When a substitutional Zn impurity at the In site (ZnIn) (site 2 of 2) in InGaAlN3 (space group Cm, #8) (substituted fraction x = 1/4) is calculated with PBE (remark: doubtful), the total magnetic moment per cell is 0.141 μ_B and the highest spin magnetic moment among all atomic sites is 0.024 μ_B.
We ran AM05 on a substitutional Al impurity at the Sn site (AlSn) in Mg2SnGeO6 (space group R3, #146) (substituted fraction x = 1/4) and found that its total magnetic moment per cell is 0.999 μ_B and its highest spin magnetic moment among all atomic sites is 0.111 μ_B.
When a neutral vacant Sc site (VSc) (site 2 of 2) in Sc2GaAlO6 (space group R3, #146) (supercell of 40 atoms) is calculated with r2SCAN, the total magnetic moment per cell is 3 μ_B and the highest spin magnetic moment among all atomic sites is 0.594 μ_B.
When a neutral Zn vacancy (site 2 of 3) in MgHgZn3S5 (space group Cm) (30-atom cell) is calculated with SCAN (remark: doubtful: the moment doesn't fit the electron count, so bands are partly filled on this k-mesh), the total magnetic moment per cell is 1.735 μ_B and the highest spin magnetic moment among all atomic sites is 0.239 μ_B.
When a neutral vacant Bi site (VBi) in Bi2O2Se (space group I4/mmm, #139) (supercell of 25 atoms) is calculated with LDA (remark: doubtful: the moment doesn't fit the electron count, so bands are partly filled on this k-mesh), the total magnetic moment per cell is 1.34 μ_B and the highest spin magnetic moment among all atomic sites is 0.220 μ_B.
We ran r2SCAN on a substitutional Bi impurity at the Sn site (BiSn) in Mg2SnSe3 (space group Immm, #71) (substituted fraction x = 1/5) (remark: doubtful) and found that its total magnetic moment per cell is 0.434 μ_B and its highest spin magnetic moment among all atomic sites is 0.112 μ_B.
We ran rSCAN on a neutral vacant Al site (VAl) (site 2 of 2) in Al2B3N5 (space group R3m, #160) (supercell of 40 atoms) (remark: doubtful: the moment doesn't fit the electron count, so bands are partly filled on this k-mesh) and found that its total magnetic moment per cell is 1.25 μ_B and its highest spin magnetic moment among all atomic sites is 0.304 μ_B.
When a substitutional Zr impurity at the Y site (ZrY) in LaYO3 (space group P3m1, #156) (with 25% zirconium) is calculated with PBE, the total magnetic moment per cell is 1 μ_B and the highest spin magnetic moment among all atomic sites is 0.380 μ_B.
When a neutral Al-on-P antisite (AlP) (next to 1 Al and 3 Ga) in ordered Ga0.5Al0.5P (space group R3m, #160) (supercell of 28 atoms) is calculated with PBEsol (remark: doubtful: the moment doesn't fit the electron count, so bands are partly filled on this k-mesh), the total magnetic moment per cell is 1.773 μ_B and the highest spin magnetic moment among all atomic sites is 0.128 μ_B.
When a substitutional In impurity at the Si site (InSi) in PbSiAs2 (space group R3m, #160) (ε_biaxial = -1.5%, strain plane (0001) in the ordered-cell basis, doping level 1/7) is calculated with PBE+D3(BJ) (remark: doubtful), the total magnetic moment per cell is 0.277 μ_B and the highest spin magnetic moment among all atomic sites is 0.017 μ_B.
We ran HSEsol on a neutral vacant Mo site (VMo) (next to 3 S and 3 Te) in ordered MoS1.5Te0.5 (space group P3m1, #156) (supercell of 24 atoms) (remark: doubtful) and found that its total magnetic moment per cell is 0.000 μ_B.
We ran PBE on a neutral vacant Sn site (VSn) (site 1 of 2) in ordered Sn0.4Si0.6C (space group Cm, #8) (supercell of 30 atoms) and found that its total magnetic moment per cell is 2 μ_B and its highest spin magnetic moment among all atomic sites is 0.357 μ_B.
We ran r2SCAN+D3(BJ) on a neutral vacant As site (VAs) in wurtzite GaAs (supercell of 36 atoms) (remark: doubtful: the moment doesn't fit the electron count, so bands are partly filled on this k-mesh) and found that its total magnetic moment per cell is 0.801 μ_B and its highest spin magnetic moment among all atomic sites is 0.065 μ_B.
When a substitutional Ag impurity at the Ca site (AgCa) in ordered Sr0.5Ca0.5F2 (space group R-3m, #166) (-1.5% biaxial strain in the (0001) plane (cubic {111}), 1 in 4 substituted) is calculated with PBEsol+D3(BJ), the total magnetic moment per cell is 1 μ_B and the highest spin magnetic moment among all atomic sites is 0.553 μ_B.
When a neutral vacant As site (VAs) (site 4 of 4) in ordered Ga0.75Al0.25As (space group P3m1, #156) (supercell of 32 atoms) is calculated with HSE06 (remark: doubtful), the total magnetic moment per cell is 0.500 μ_B and the highest spin magnetic moment among all atomic sites is 0.056 μ_B.
We ran PBE on a neutral vacant B site (VB) in wurtzite BN (supercell of 48 atoms) and found that its total magnetic moment per cell is 3 μ_B and its highest spin magnetic moment among all atomic sites is 0.350 μ_B.
When a substitutional As impurity at the O site (AsO) (site 1 of 6) in LaGd3O6 (space group Pm, #6) (substituted fraction x = 1/18) is calculated with r2SCAN, the total magnetic moment per cell is 64 μ_B and the highest spin magnetic moment among all atomic sites is 6.868 μ_B.
When a neutral In-on-Sb antisite (InSb) in In4P2AsSb (space group Amm2, #38) (supercell of 32 atoms) is calculated with r2SCAN (remark: doubtful), the total magnetic moment per cell is 0.444 μ_B and the highest spin magnetic moment among all atomic sites is 0.041 μ_B.
When a neutral Al vacancy in Ga2AlP3 (space group P3m1) (24-atom cell) is calculated with PBEsol (remark: doubtful), the total magnetic moment per cell is 0.000 μ_B and the highest spin magnetic moment among all atomic sites is 0.000 μ_B.
When a neutral vacant Si site (VSi) (site 2 of 2) in α-Si3N4 (supercell of 28 atoms) is calculated with LDA, the total magnetic moment per cell is 3.996 μ_B and the highest spin magnetic moment among all atomic sites is 0.743 μ_B.
When a substitutional Sb impurity at the Se site (SbSe) in ordered GaSe0.5S0.5 (space group P-6m2, #187) (substituted fraction x = 1/8) is calculated with r2SCAN+rVV10 (remark: doubtful), the total magnetic moment per cell is 0.376 μ_B and the highest spin magnetic moment among all atomic sites is 0.096 μ_B.
When a neutral vacant O site (VO) (next to 2 Al and 1 Ta) in AlTaO4 (space group I41md, #109) (supercell of 36 atoms) is calculated with PBE (remark: doubtful: the moment doesn't fit the electron count, so bands are partly filled on this k-mesh), the total magnetic moment per cell is 1.112 μ_B and the highest spin magnetic moment among all atomic sites is 0.387 μ_B.
We ran PBE on a substitutional Ga impurity at the Zn site (GaZn) (site 4 of 5) in 15R-ZnS (substituted fraction x = 1/20) (remark: doubtful: the moment doesn't fit the electron count, so bands are partly filled on this k-mesh) and found that its total magnetic moment per cell is 0.577 μ_B and its highest spin magnetic moment among all atomic sites is 0.169 μ_B.
We ran PBEsol+U on a neutral Mg-on-vanadium antisite (Mg_V) in LiMgVO4 (space group Cmcm, #63) (supercell of 28 atoms) (remark: doubtful) and found that its total magnetic moment per cell is 3 μ_B.
We ran LDA on a substitutional N impurity at the O site (NO) (next to 1 Cd and 3 In) in CdZnIn4O8 (space group F-43m, #216) (with 12.5% nitrogen) and found that its total magnetic moment per cell is 1 μ_B and its highest spin magnetic moment among all atomic sites is 0.515 μ_B.
We ran PBEsol on a substitutional As impurity at the S site (AsS) (next to 1 Hg and 3 Mg) in ordered Mg0.5Hg0.5S (space group R3m, #160) (substituted fraction x = 1/14) (remark: doubtful: the moment doesn't fit the electron count, so bands are partly filled on this k-mesh) and found that its total magnetic moment per cell is 0.500 μ_B and its highest spin magnetic moment among all atomic sites is 0.125 μ_B.
We ran PBEsol on a neutral vacant Si site (VSi) in Zn2GeSiN4 (space group Pc, #7) (supercell of 32 atoms) and found that its total magnetic moment per cell is 1.997 μ_B and its highest spin magnetic moment among all atomic sites is 0.473 μ_B.
We ran PW91 on a neutral Sb-on-Na antisite in NaMnSb (space group P4/nmm) (24-atom cell) and found that its total magnetic moment per cell is 0.000 μ_B and its highest spin magnetic moment among all atomic sites is 3.907 μ_B.
When a substitutional Hg impurity at the Al site (HgAl) (site 3 of 3) in ordered Ga0.5Al1.5O3 (space group R3, #146) (substituted fraction x = 1/12) is calculated with PBEsol, the total magnetic moment per cell is 1 μ_B and the highest spin magnetic moment among all atomic sites is 0.163 μ_B.
We ran r2SCAN+D3(BJ)-ATM on a substitutional Al impurity at the Si site (AlSi) in ordered Ge0.5Si0.5O2 (space group C2, #5) (with 12.5% aluminum) and found that its total magnetic moment per cell is 1 μ_B and its highest spin magnetic moment among all atomic sites is 0.235 μ_B.
When a substitutional Fe impurity at the Mn site (FeMn) in Li2MgMn3O8 (space group R-3m, #166) (substituted fraction x = 1/6) is calculated with PW91, the total magnetic moment per cell is 17 μ_B and the highest spin magnetic moment among all atomic sites is 2.815 μ_B.
When a neutral Ge vacancy (next to 4 Si) in Ge2Si3 (space group Cm) (30-atom cell) is calculated with LDA (remark: doubtful), the total magnetic moment per cell is 0.316 μ_B and the highest spin magnetic moment among all atomic sites is 0.078 μ_B.